First-principles data

Crystal, Space group, Case, measured, Theory, Remark, ΔHf [eV atom⁻¹]
trigonal RhPCl2, P3m1, "2D sheet, 1 layer", -, r²SCAN+rVV10, -, -0.93
tetragonal chromium monosilicide, P4/nmm, -, "CrSi (P213): formation enthalpy -53.3 kJ/mol (298 K, Knudsen effusion mass spectrometry)", SCAN+rVV10, doubtful: it includes the strain energy of another functional's geometry, -0.15